Calculated properties

According to DFT-PBEsol, Al substituting for Si (site 1 of 2) in Ta2MoSi2C5 (space group P3m1) (1 in 8) has a density of states within about 0.4 eV of the Fermi energy of 0.407 states/eV per atom. At the DFT (LDA) level, La5Pd2Au (space group I4/mcm) shows a density of states within about 0.4 eV of the Fermi energy of 1.190 states/eV per atom. At the DFT-r2SCAN level, the point defect Re$_{\mathrm{Ta}}$ in Co2 Ta1 (space group Fd-3m) (1-in-8 replacement) shows a density of states within about 0.4 eV of the Fermi energy of 1.182 states/eV per atom, a spin polarisation in the vicinity of the Fermi level of -21.04 % and a maximum local spin moment of 1.418 μ_B. At the DFT-PBEsol level, the point defect Hf$_{\mathrm{Sr}}$ (next to 3 Mg and 9 Sr) in Mg1 Sr5 (space group R32) (1-in-20 replacement) shows a density of states within about 0.4 eV of the Fermi energy of 1.330 states/eV per atom. At the DFT-PBEsol level, Hg1 La2 Pd4 Zn3 (space group C222) shows a density of states within about 0.4 eV of the Fermi energy of 0.487 states/eV per atom, a Voigt–Reuss–Hill shear modulus of 16.09 GPa, an isotropic Young's modulus in the Voigt–Reuss–Hill (VRH) scheme of 45.73 GPa, a maximum zone-centre phonon frequency ω$_{max}$ of the modelled cell of 211.2 cm-1, a mixing enthalpy with respect to I4/mmm LaPd$_2$Zn$_2$ and I4/mmm LaPd$_2$Hg$_2$ of 2.634 meV/atom and a ν$_{VRH}$ of 0.421. According to DFT-r2SCAN, a neutral Rh vacancy in IrRh (space group Pmmn) (32-atom cell) has a density of states within about 0.4 eV of the Fermi energy of 1.056 states/eV per atom. According to DFT-r2SCAN, the point defect Bi$_{\mathrm{Se}}$ (site 1 of 4) in Nb1 Se2 Te2 W1 (space group Cm) (6.25% Bi doping) has a density of states within about 0.4 eV of the Fermi energy of 0.525 states/eV per atom. According to optB88-vdW, a neutral Se vacancy (site 5 of 10) in ZrSnPt3Se10 (space group P3m1) (45-atom cell) has a density of states within about 0.4 eV of the Fermi energy of 0.191 states/eV per atom. According to DFT-r2SCAN, the point defect Va$_{\mathrm{Br}}^{0}$ in antifluorite potassium hexabromoosmate (periodic cell with 36 atoms) (remark: doubtful: the average over energy may be far from the value at the Fermi level itself, and can even change the other way) has a density of states within about 0.4 eV of the Fermi energy of 0.359 states/eV per atom. At the DFT-HSE06 level, the point defect N$_{\mathrm{Si}}^{0}$ in Al1 N2 Si1 Ti4 (space group P-6m2) (periodic cell with 32 atoms) shows a density of states within about 0.4 eV of the Fermi energy of 0.326 states/eV per atom. At the DFT-PBEsol level, Hf substituting for Ti (3-fold site) in Ti4W4C5 (space group R3m) (1 in 8) shows a density of states within about 0.4 eV of the Fermi energy of 0.455 states/eV per atom. According to DFT-PBEsol, the point defect Va$_{\mathrm{N}}^{0}$ in rock-salt zirconium nitride (periodic cell with 32 atoms) has a density of states within about 0.4 eV of the Fermi energy of 0.349 states/eV per atom. At the DFT-HSE06 level, the point defect Va$_{\mathrm{Hf}}^{0}$ in Hf1 Ni2 Si2 (space group P4/nmm) (periodic cell with 40 atoms) shows a density of states within about 0.4 eV of the Fermi energy of 0.372 states/eV per atom. According to SCAN, In5 Ir1 (space group I4/mcm) has a density of states within about 0.4 eV of the Fermi energy of 0.363 states/eV per atom. At the optPBE-vdW level, Pt substituting for Ir in Ti4IrAu (space group P4/mmm) (1 in 4) shows a density of states within about 0.4 eV of the Fermi energy of 0.712 states/eV per atom. At the DFT-PBEsol level, Ag1 Bi2 Ir1 O8 (space group P2/m) shows a density of states within about 0.4 eV of the Fermi energy of 0.449 states/eV per atom.